DFT results

Crystal	Symmetry	Case	Method	Remark	Result
L1₂-ordered AgPt3	-	-	PBEsol	-	compression modulus 242 GPa
Pt2Co2GeSi3	Pm	-	SevenNet-l3i5 (machine-learned potential)	-	lowest zone-center optical phonon frequency (negative if imaginary) 42.21 cm-1
ordered MoS0.5Se1.5	P3m1	(0001) biaxial strain, ε∥ = +3%, ε⊥ = 0	rev-vdW-DF2	-	E_strained − E_unstrained 23.46 meV/atom; average of the two in-plane principal stresses (tension taken as positive) 6.156 GPa
C3Si5	Cm	under 8 GPa	r2SCAN	-	near-Fermi-level density of states (DOS, window half-width ≈ 0.2 eV) 0.281 states/eV per atom
SiGe7	P-43m	-	GFN1-xTB (tight binding)	-	mean atomic volume 24.0 Å^3/atom
spinel In2MnO4	-	biaxially strained by -1.5% in the (001) plane	AM05+U	-	largest atomic spin magnetic moment 4.584 Bohr magnetons
RbCsSiBrI5	Imm2	biaxially strained by +0.8% in the (001) plane	r2SCAN	doubtful	orientationally averaged effective hole mass (harmonic average) 0.915 m0
tin silicide SnSi5	Imm2	under 1 GPa	revTPSS	doubtful: the gap is so narrow that the bands may be inverted	orientationally averaged effective hole mass (harmonic average) 0.199 m0
indium gallium arsenide In2GaAs3	Imm2	-	MACE-MPA-0 (machine-learned potential)	-	mean atomic volume 27.7 Å^3/atom
GeSi13	R3m	biaxially strained by -2% in the (0001) plane	PBE	-	unit-cell edge length a 3.803 Å; lattice constant c 67.04 Å; crystallographic density Dx 2.596 g/cm³; average distance from each atom to its closest neighbor 2.344 Å; smallest first-neighbour distance of silicon 2.340 Å; maximum first-shell Si–neighbour separation r_max 2.417 Å
vanadium silicide VSi3	Pm-3n	-	PBE	-	near-Fermi-level density of states (DOS, window half-width ≈ 0.2 eV) 0.562 states/eV per atom; spin polarisation near the Fermi level -59.52 %; largest atomic spin magnetic moment 1.068 Bohr magnetons
barium hafnium titanium oxide Ba3HfTi2O9	P4mm	-3% axial strain along [001] at fixed cross-section	r²SCANh	-	theoretical minimum direct energy gap 3.082 eV